Calculated properties

* CrF6 [R-3], at a pressure of 2 GPa: r2SCAN+rVV10 (remark: without LO-TO splitting) highest optical phonon frequency at Γ 726 cm⁻¹